Calculated properties

cubic silicon in No. 227, (111) cleavage through a layer of interstitial H, 15.61 H per nm² or 2 per primitive cell of the plane, neutral cell, cut between atomic planes 2.36 Å apart, with H on the relaxed surface after cleaving by r²SCAN (remark: on a k-mesh that may miss the band edges) => computed band gap of the slab (with its surface states) 1.05 eV
α-cristobalite SiO2(101) with 4.9 F per nm², recoil ejection of SiF from the surface, kick along the outward normal to the group SiF as a whole, which has 3 Si-O bonds to the surface and whose Si lies 1.45 Å below the highest atom, 1.63 nm² cell at 0 K by r²SCAN (remark: on a coarse k-mesh that may miss the band edges) => computed band gap of the slab (before the kick) 7.09 eV
cubic germanium in No. 227, (111) cleavage through a layer of interstitial H, 7.16 H per nm² or 1 per primitive cell of the plane, neutral cell, cut between atomic planes 2.46 Å apart, with H on the relaxed surface after cleaving by r²SCAN (remark: on a k-mesh that may miss the band edges) => computed band gap of the slab (with its surface states) 0.08 eV
hexagonal boron nitride in No. 194, (10-10) facet, layered hexagonal structure, 17.3 Å slab, relaxed in the 1×1 cell, cut between atomic planes 1.44 Å apart, with B and N outermost on both sides by r2SCAN+rVV10 (remark: on a k-mesh that may miss the band edges) => computed band gap of the slab (with its surface states) 4.71 eV
clean Si0.5Ge0.5(100)-p(2×2) surface with buckled dimers, recoil ejection of Si from the surface, kick 50° from the outward normal at a random open azimuth to the Si atom, which has 3 Si-Ge bonds to the surface and lies 0.88 Å below the highest atom, 1.22 nm² cell at 0 K by r²SCAN (remark: on a coarse k-mesh that may miss the band edges) => computed band gap of the slab (before the kick) 0.58 eV
PbTe in Fm-3m, (110) surface, 16.2 Å slab, relaxed in the 1×1 cell, cut between atomic planes 2.31 Å apart, with Pb and Te outermost on both sides by r²SCAN (remark: on a k-mesh that may miss the band edges) => computed band gap of the slab (with its surface states) 1.01 eV